alpha-germanium monotelluride by PBE0 -> bulk modulus 34 GPa [experiment: bulk modulus 49.9 GPa]